DFT-r2SCAN run on AsCaNi [P6₃/mmc] finished: density = 4.98 g/cm³, energy above competing phases = -13 meV/atom, cohesive energy = 4.11 eV/atom, states at Fermi level = 0.63 per eV per atom
DFT-HSE06 run on PON [I212121] finished: electronic permittivity = 2.93, lowest optical vibration at Γ = 220 cm⁻¹, highest vibration at Γ, with the longitudinal shift = 1498 cm⁻¹
DFT-PBEsol run on NaCaVO4 [Cmcm] finished: density = 3.07 g/cm³
DD-r2SCANH with spin-orbit coupling run on BCaLaO₄ [R3] finished: calculated band gap = 6.90 eV
r2SCAN+rVV10 run on BaCuFS [P4/nmm] finished: net magnetic moment = 0.00 μB/atom
r2SCAN+rVV10 with independent particles and HSE06's gap run on Br₆Cu₂Zr [Cm] finished: electronic permittivity by independent particles = 4.67, Abbe number = 9.1, spread of the onset of absorption between polarisations = 0.09 eV, limiting solar efficiency of a film 500 nm thick = 3.8 %, absorption coefficient at 589 nm = 0.00 per μm
r2SCAN+rVV10 run on BaTl2Sb2 [P-6m2] finished: density = 7.06 g/cm³, energy above competing phases = 112 meV/atom, cohesive energy = 2.93 eV/atom, states at Fermi level = 0.10 per eV per atom
a calculation of effective masses (r2SCAN on HSE06's structure, without spin-orbit coupling) run on ZnGa2GeO6 [R3] finished: hole mass in the lightest direction = 2.73 mₑ, hole mass in the heaviest direction = 4.55 mₑ, holes' distance to the next band at their edge = 0.12 eV, electrons' least distance to the next band, among the states near their edge = 3.84 eV, holes' least distance to the next band, among the states near their edge = 0.00 eV, distance from the electrons' edge to the other spin's = 0.00 eV